Simulation summary

rev-vdW-DF2 predicts that a 5-layer stack of MoS2 in AbA BaB AcA CaC AcA stacking (sites lettered from the bottom, anions in capitals) (remark: not checked against measurements) has an energy of the valence band top measured from the vacuum level above of -5.557 eV and an E$_{CBM}$ − E$_{vac}$ (top side) of -4.626 eV.
HSE06 on r2SCAN+rVV10 geometries predicts that a parallel-stacked BN bilayer with the top-layer anions directly above the bottom-layer cations (4 GPa out-of-plane compression, bottom-to-top site notation, anions capitalized) (remark: not checked against measurements) has a VBM energy at K with the top-side vacuum level set to zero of -6.457 eV, a projected weight of the highest-energy valence band state on layer 1 from the bottom of 100 %, a projected weight of the highest-energy valence band state on layer 2 from the bottom of 0.00 %, a M-valley conduction band edge E$_c$ relative to the vacuum level on the upper side of -0.732 eV, a projected weight of the lowest-energy conduction band state on layer 1 from the bottom of 35 % and a projected weight of the lowest-energy conduction band state on layer 2 from the bottom of 65 %.
HSE06 on r2SCAN+rVV10 geometries predicts that a van der Waals stack of 3 WSe$_2$ monolayers in an AbA–BaB–AbA arrangement (stacking sequence read from the bottom up, capital letters denote anions) (remark: not checked against measurements) has a vacuum-aligned VBM at Γ (upper-side vacuum) of -5.305 eV, a projected weight of the highest-energy valence band state on layer 1 from the bottom of 21 %, a projected weight of the highest-energy valence band state on layer 2 from the bottom of 58 %, a projected weight of the highest-energy valence band state on layer 3 from the bottom of 21 %, a conduction band minimum at 0.53 of the way along Γ–K relative to the top vacuum level of -3.572 eV and a projected weight of the lowest-energy conduction band state on layer 1 from the bottom of 25 %.
optB86b-vdW gives monolayer α-In$_2$Se$_3$ (tetrahedral side up) atop monolayer α-In$_2$Se$_3$ (tetrahedral side down) in the AbBcA BaCcB arrangement (in-plane lattice strained -2% along both axes, site letters run upward, cations lowercase and anions uppercase) (remark: not checked against measurements; a layer's own planes slip at some shifts, so it may keep its form only by symmetry) an energy of the valence band top measured from the vacuum level above of -5.047 eV and an E$_{CBM}$ − E$_{vac}$ (top side) of -4.491 eV.